Calculated properties

Task: estimate the HSE06 with spin–orbit coupling result for holes in CsAuTe (Pmma).
Answer: largest ratio of power factor to scattering time at room temperature 4.5 ×10¹⁰ W/(m K² s), largest ratio of power factor to scattering time at 600 K 11 ×10¹⁰ W/(m K² s) and largest ratio of power factor to scattering time at 900 K 17 ×10¹⁰ W/(m K² s)